bare Cu(111) slab, reaction [C5H9O2]* + Hf(NMe2)4 → NMe2* + [C5H9O2]Hf(NMe2)3* (Hf(NMe2)4 = tetrakis(dimethylamido)hafnium) at a full inhibitor layer of pivalic acid (bound by tBuCOOH → C5H9O2* + ½ H2; 3.4 per nm²), 1.48 nm² surface unit cell
functional: optB88-vdW//r2SCAN+rVV10
remark: not checked against measurements
reaction energy to the adsorbed products, relative to the separated reactants: -0.31 eV

a-Si3N4 with 4.3 NH2/nm² and 4.3 NH/nm², reaction [C5H9O2]* + Mo(CO)6 → [C5H9O2]Mo(CO)5* + CO at a full inhibitor layer of pivalic acid (bound by tBuCOOH + NH2* → C5H9O2* + NH3; 3.4 per nm²), 1.16 nm² surface unit cell
functional: r2SCAN+rVV10
remark: not checked against measurements; its edge-sharing tetrahedra may be unusually reactive; one patch of a glass that a learned potential made; the slab has a lower form
reaction energy to the adsorbed products, relative to the separated reactants: 1.34 eV
ΔE, separated reactants → separated products: 1.39 eV

splitting of chemisorbed CH3CCHCCH2 into adsorbed CH2CCHCCH2 and a hydrogen adatom on Al-terminated RuAl(100)
functional: RPBE//rev-vdW-DF2
remark: not checked against measurements
reaction energy at infinite separation of the adsorbed species: 0.72 eV

CHCC(ads) → CH(ads) + C2(ads) on mixed-terminated (Co/Si) CoSi(100)
functional: rev-vdW-DF2
remark: not checked against measurements
reaction energy at infinite separation of the adsorbed species: 0.52 eV